| compound | space group | method | result |
|---|---|---|---|
| RuCu3 | Pmmm | r2SCAN meta-GGA | calculated electronic band gap 0.00 eV |
| ordered Zr$_{0.5}$Hf$_{0.5}$N | R$\bar{3}$m, rhombohedral | HSE06 hybrid DFT | mean atomic volume 11.7 Å^3/atom |